First-principles data

| Crystal | Symmetry | Case | Method | Remark | Result |
|---|---|---|---|---|---|
| Ti4S2Te3Se3 | Pm | - | r2SCAN+rVV10 | - | average volume per atom 24 Å³/atom |
| C2H6Cl5TaSe | Cmc2_1, no. 36 | - | DSH | - | theoretical VBM–CBM gap 4.7 eV |
| NbTaSr2N2O4 | P4cc, no. 103 | P = 2.5 GPa | r2SCAN meta-GGA | doubtful | mh* (harmonic average over directions) 0.512 m₀ |
| Al5Ti4Ir | P4/mmm, no. 123 | - | HSE06 hybrid DFT | - | average DOS within approximately ±0.2 eV of the Fermi level 0.543 states/eV per atom |
| Pt3Cr | P6_3/mmc, no. 194 | ↑↓↑↓ spin order | DFT-LDA | doubtful | magnetic energy difference ΔE vs. the FM-start calculation 12.16 meV per Cr atom |
| Ga3Mn4Mg | R-3m, no. 166 | - | r2SCAN meta-GGA | - | ΔHf -0.1 eV atom⁻¹ |
| CuMoNbTi | Pmmm, no. 47 | - | r2SCAN meta-GGA | - | a-axis length 3.234 angstrom; unit cell dimension b 5.966 angstrom; c-axis lattice parameter 12.86 angstrom; mass density 8.040 g cm⁻³; average nearest-neighbor distance 2.710 angstrom; minimum first-shell distance around Ti 2.682 angstrom |
| carbon disulfide (CS2) | P4_2/mnm, no. 136 | P = 1 GPa | DFT-LDA | - | softest optical mode frequency at q = 0 (negative if unstable) 75.50 cm⁻¹ |
| Cd5SSeTe3 | Cm, no. 8 | +4.5% biaxial strain parallel to (001) | DFT (PBEsol) | doubtful: two programs disagree under PBEsol | energy difference ΔE with respect to the unstrained lattice 15.99 meV/atom |
| TaVSiC3 | P3m1, no. 156 | +0.5% strain applied along the [1-100] axis | HSE06 hybrid DFT | - | theoretical VBM–CBM gap 0.0 eV |
| Ni4Hf8As3P | Cm, no. 8 | +0.75% biaxial strain parallel to (001) | rev-vdW-DF2 | - | average DOS within approximately ±0.4 eV of the Fermi level 0.662 states/eV per atom |
| Nb3Zr3Ge2Si | P-62m, no. 189 | - | r2SCAN meta-GGA | - | average volume per atom 18 Å³/atom |
| C14H8Se2 | P21/c | - | rVV10 | doubtful: two programs disagree under rVV10 | mh* (harmonic average over directions) 2.128 m₀ |
| SnFeLaBaO6 | Pc, no. 7 | - | PET-OMat-S (machine-learned potential) | not the ground state; without LO-TO splitting | highest-frequency Γ mode without LO–TO splitting 654 cm⁻¹ |
| V8Ru3Pd | P4/mmm | - | DFT (PBEsol) | without LO-TO splitting | highest-frequency Γ mode without LO–TO splitting 348 cm⁻¹ |
| niobium gallium carbide (Nb2GaC) | R3m, no. 160 | - | PET-OMAD-S (machine-learned potential) | - | single-crystal elastic constant C44 117.5 GPa; ν (Hill average) 0.259; aggregate compressional wave velocity VP 6.205 km s⁻¹; polycrystalline shear wave velocity 3.536 km s⁻¹; elastic-constant Debye temperature TD 483.8 K |
| Ga5Te6 | C2/m | - | DFT-LDA | - | ΔHf -0.2 eV atom⁻¹ |
| VTiTa2O8 | Cmmm, no. 65 | - | DFT (PBEsol) | - | net spin moment 0.2 μ_B/atom |
| Li2MgGeS4 | I-42m, no. 121 | - | MACE-MPA-0 (machine-learned potential) | - | average volume per atom 21 Å³/atom |
| Al4Mo3 | I4/mmm, no. 139 | - | DFT (PBEsol) | - | average volume per atom 15 Å³/atom |
| H4Hg2N2BrCl | Pmm2, no. 25 | -1.2% biaxial strain parallel to (001) | LAK | - | electron effective mass m* 0.49 m₀ |
| CuYF6 | R-3, no. 148 | - | DFT (PBEsol) | doubtful: two programs disagree under PBEsol | ν (Hill average) 0.062 |
| tin telluride (SnTe) | P6_3/mmc, no. 194 | - | r2SCAN meta-GGA | - | average DOS within approximately ±0.2 eV of the Fermi level 0.138 states/eV per atom; energy difference ΔE with respect to the I4/mmm phase 9.57 meV/atom; average Fermi velocity 5.777 10⁵ m/s |
| In8Rh4Pd2SrBa | P2/m, no. 10 | - | PET-OMat-S (machine-learned potential) | - | bulk elastic modulus 60 GPa |
| Al3Ir3NbTa2 | Amm2, no. 38 | - | PET-MAD-S 1.6 (machine-learned potential) | - | average volume per atom 16 Å³/atom |
| CdNi3 | I4/mmm, no. 139 | - | DFT (PBEsol) | - | ΔHf 0.1 eV atom⁻¹ |
| Cu3AgGe2S4Se2 | P1 | - | HSE06 hybrid DFT | - | theoretical VBM–CBM gap 1.3 eV |
| GaNiPtIr | P4/nmm, no. 129 | - | MACE-MPA-0 (machine-learned potential) | - | ΔHf -0.3 eV atom⁻¹ |
| MgInSnSb | P4mm | +1.5% uniaxial strain along [001], other dimensions held | DFT (PBEsol) | doubtful | average DOS within approximately ±0.2 eV of the Fermi level 0.424 states/eV per atom; average Fermi velocity 9.281 10⁵ m/s |
| GaPdCa | P2_1/c, no. 14 | - | HSE12s | - | average volume per atom 21 Å³/atom |
| SnCdK2 | Cmcm, no. 63 | - | SevenNet-0 (machine-learned potential) | - | G_Hill 6.49 GPa; Young's modulus (Voigt–Reuss–Hill average) 16.64 GPa; ν (Hill average) 0.282; aggregate compressional wave velocity VP 2.536 km s⁻¹; polycrystalline shear wave velocity 1.397 km s⁻¹; elastic-constant Debye temperature TD 137.2 K |
| SnBrI | Pnma | +1.5% biaxial strain in the (001) plane, other dimensions held | evGW0@PBEsol | - | theoretical VBM–CBM gap 3.4 eV |